[r²SCAN] In2 N1 Ni6 (P4/mmm): hyperbolic bandwidth = 0.00 eV, average interband ε₂ between 800 and 2500 nm = 39
[r²SCAN] In8 Mg2 Pd1 (P4/mmm): hyperbolic bandwidth = 0.00 eV, average interband ε₂ between 800 and 2500 nm = 79
[r²SCAN] Ga2 Pd7 Sr3 (R-3m): hyperbolic bandwidth = 0.00 eV, average interband ε₂ between 800 and 2500 nm = 36
[r²SCAN] In2 Mg6 Zn1 (P-62m): hyperbolic bandwidth = 0.00 eV, average interband ε₂ between 800 and 2500 nm = 52
[r²SCAN] Al1 Ba2 Ga4 In3 (P-4m2): hyperbolic bandwidth = 0.08 eV, average interband ε₂ between 800 and 2500 nm = 28
[r²SCAN] Ir2 Si3 (P6₃/mmc): hyperbolic bandwidth = 0.00 eV, average interband ε₂ between 800 and 2500 nm = 24
[r²SCAN] Au4 Si3 Sn1 Sr2 (P-4m2): hyperbolic bandwidth = 0.00 eV, average interband ε₂ between 800 and 2500 nm = 23
[r²SCAN+rVV10] Au1 Bi1 (P6₃/mmc): hyperbolic bandwidth = 0.00 eV, average interband ε₂ between 800 and 2500 nm = 15